DFT results

the reaction Sc(Me-amd)* → Sc* + Me-amd* on Al/Sc-terminated Al3Sc(111), Me-amd: N,N'-dimethylacetamidinate by harmonic transition-state theory on rev-vdW-DF2 (remark: this method missed its lab check on barriers) => lg(k<sub>fwd</sub>/s⁻¹) at 200 °C -6.9, lg(k<sub>fwd</sub>/s⁻¹) at 300 °C -3.7, lg(k<sub>fwd</sub>/s⁻¹) at 400 °C -1.4, log10 k<sub>b</sub> (s⁻¹ per site, unit coverages) at 300 °C 6.8
gas-phase reaction Te(OEt)2 → Te(OEt) + OEt by ωB97M-V//PBE0-D3(BJ) (remark: not checked against measurements) => BDE_298 229.5 kJ mol⁻¹, Gibbs free energy change of the reaction at 298 K and 1 bar 170 kJ mol⁻¹, Gibbs free energy change of the reaction at 500 K and 1 bar 127 kJ mol⁻¹, Gibbs free energy change of the reaction at 700 K and 1 bar 85 kJ mol⁻¹
titanium disilicide [Fddd], Mo replacing Ti by r²SCAN => Bader charge on Mo 0.22 e, local magnetic moment on Mo 0.0 μ_B, relaxation volume ΔV<sub>rel</sub> -2.8 Å³, d<sub>min</sub>(Mo-Si) 2.55 angstrom, d<sub>min</sub>(Mo-Ti) 3.20 angstrom
amorphous SiO<sub>2</sub> surface bearing 4.1 OH groups per nm², reaction [CHO2]* + Mo(CO)6 → [CHO2]Mo(CO)5* + CO at a full inhibitor layer of HCOOH (bound by HCOOH + OH* → CHO2* + H2O; 4.1 per nm²), less one molecule per cell,, 10 Pa gas pressure, 1.45 nm² cell by transition-state theory on optB88-vdW//r2SCAN+rVV10 (remark: not checked against measurements; one patch of a glass that a learned potential made; the slab has a lower form; with estimated vibrations) => Arrhenius activation energy of the gaseous product's desorption step, 250 °C 0.12 eV, log10[k<sub>des</sub>(product) (s⁻¹)] at 250 °C 12.4
phosphosilicate glass (PSG) with P:Si = 1:8 (Si<sub>32</sub>P<sub>4</sub>O<sub>74</sub> model), one CO2 molecule, at rest in the deepest energy well of a single cell, centered 2.86 Å from the closest atom of the undisturbed matrix, with a closest contact of 2.83 Å between C and O by r2SCAN+rVV10 (remark: the glass is a bond-switching model) => highest harmonic frequency from the guest-only partial Hessian 2410 cm^-1, 2nd highest harmonic vibrational wavenumber of the guest in the rigid glass 1350 cm^-1, 3rd largest harmonic wavenumber of the guest species with the host immobilized 640 cm^-1, harmonic vibrational frequency of the guest's 4th highest mode with the glass atoms frozen 630 cm^-1, harmonic vibrational frequency of the guest's 5th highest mode with the glass atoms frozen 110 cm^-1, harmonic vibrational frequency of the guest's 6th highest mode with the glass atoms frozen 100 cm^-1
tetragonal (P42/nmc) Hf0.5Zr0.5O2 with In on 6.25% of the cation sites and Ta on 6.25% of the cation sites, stress-free, one quasi-random Hf14Zr14In2Ta2O64 cell by r²SCAN (remark: the same calculation in r2SCAN+rVV10 missed its lab check) => mean static k value at fixed strain 72.9, smallest principal value of ε<sub>r</sub>^S (static) 17.9, intermediate principal static dielectric constant (strain-clamped) 96.6, highest principal component of the static clamped-strain permittivity 104.1
amorphous In-Zn oxide (In:Zn = 1:3), In atom (bonded to 5 O; to 6 O without the defect; 2.30 Å from the defect) at an O vacancy (charge +2; the missing O was bonded to 1 In and 4 Zn; nearest metals Zn at 2.0 Å, Zn at 2.0 Å, In at 2.3 Å, Zn at 2.8 Å and Zn at 2.9 Å) by r²SCAN (remark: not checked against measurements; a learned potential made the glass; without the cell's charged background, about 0.2 eV higher per unit of positive charge; with the core hole its sign may differ) => initial-state In 1s core-level shift (CLS) from the mean In binding energy in the defect-free film 0.43 eV, change in the atom's initial-state In 1s binding energy on introducing the defect 0.08 eV
Si [Fd-3m], recoiling Si atom, bonded to 4 Si, 144-atom cell at 0 K, kicked about 3° off [-3-1-1], 57° from pointing at a bonded neighbour, on a line that passes 0.2 Å from the Si atom 4.5 Å ahead by r2SCAN molecular dynamics => maximum PKA displacement at a recoil energy of 6.91 eV 1.91 angstrom, maximum PKA displacement at a recoil energy of 8.29 eV 2.26 angstrom, maximum PKA displacement at a recoil energy of 9.95 eV 2.54 angstrom, maximum PKA displacement at a recoil energy of 11.9 eV 2.73 angstrom, maximum PKA displacement at a recoil energy of 14.3 eV 2.88 angstrom, maximum PKA displacement at a recoil energy of 17.2 eV 3.00 angstrom
splitting of adsorbed TaI<sub>5</sub> into adsorbed TaI<sub>4</sub> and one iodine adatom on the nitrogen-terminated (10-11) plane of epsilon-phase TaN by optB88-vdW//rev-vdW-DF2 (remark: the same calculation in rev-vdW-DF2 missed its lab check; it probably has a faster way to split; no saddle, as the path falls straight to the products; a reactant or product has no intact minimum; further bonds break past the saddle) => peak energy of the proposed reaction pathway with respect to the gaseous reactant -5.15 eV
sinoite (disilicon dinitride oxide), H at an interstitial site, charge -1, atom: N with 3 Si at 1.69 to 1.98 Å, 3.5 Å from the defect by PBEsol ΔSCF on r2SCAN geometries (remark: such values missed their lab check) => ΔE<sub>B</sub>(N 1s) relative to the perfect crystal -1.59 eV
conversion of SiH<sub>4</sub>* and F* into SiH<sub>3</sub>* and HF* over the silicon-terminated (10-11) facet of hexagonal MoSi<sub>2</sub> by optB88-vdW//rev-vdW-DF2 (remark: the same calculation in rev-vdW-DF2 missed its lab check) => activation energy E<sub>a</sub> (reference: reactants adsorbed separately) 1.82 eV
originally unterminated anatase TiO<sub>2</sub>(101) in which 3.4 oxygen atoms per nm² have each been exchanged for 2 bromine, reaction O(surface) + 2 HBr(g) → 2 Br(surface) + H2O(g), cell area 1.16 nm² by r2SCAN+rVV10 (remark: not checked against measurements) => mean ΔE<sub>rxn</sub> from zero up to this coverage -0.93 eV, mean ΔE<sub>rxn</sub> from 2.6 nm⁻² up to this coverage -0.34 eV
the gas-phase dissociation GaH2(NiPr2) → GaH2 + NiPr2 by r2SCAN-D4//ωB97X-D3(BJ) (remark: not checked against measurements) => bond dissociation energy D_0 3.15 eV
amorphous In-Ga-Zn-O (In:Ga:Zn = 2:1:1), Ga atom (bonded to 5 O; to 4 O without the defect; 3.59 Å from the defect) at an O vacancy holding one H (charge -1; as H on metal; the missing O was bonded to 2 In and 2 Zn; nearest metals Zn at 1.5 Å, Zn at 2.1 Å, In at 2.5 Å, In at 2.5 Å and In at 2.9 Å) by r²SCAN (remark: such values missed their lab check; a learned potential made the glass; it may ionize in a larger cell; metals trap two of the electrons, and in HSE06 such forms are almost never as stable as charge +1; includes a lasting rearrangement of the glass) => ⁷¹Ga quadrupole coupling constant (C_Q) 20.3 MHz, quadrupole asymmetry parameter η 0.60
NiAl [Pm-3m], in shear on (110) along [1-11], other stresses relaxed by r²SCAN => relative volume change at 33.9% shear strain 1.8 %, relative volume change at 35% shear strain 1.9 %, relative volume change at 36.8% shear strain 2.0 %, relative volume change at 38.5% shear strain 2.1 %
layered Ruddlesden-Popper perovskite Sr<sub>2</sub>HfO<sub>4</sub>, (001) epilayer, biaxial strain 0%, SG P42/ncm, ideal R-P axes, a ≤ b by LDA (remark: the same calculation in PBEsol on the r2SCAN+rVV10 structure missed its lab check) => a-axis high-frequency permittivity ε<sub>∞</sub> 4.12, ε<sub>∞</sub> (E ∥ b) 4.12, cc component of the high-frequency dielectric tensor ε<sub>∞</sub> 4.09